Within r2SCAN on HSE06 geometries, a Mg_Ge center in alpha-quartz germanium oxide [P3₁21] (charge -1, spin 1/2, about C2 symmetry, nucleus: Ge with 4 O at 1.73 to 1.74 Å, 4.43 Å from the atom with the most spin, mean of 2 alike) is found to have a quadrupole coupling eQVzz/h of ⁷³Ge of 8.71 MHz and a net spin on the atom (in its Voronoi cell) of 0.000 electrons.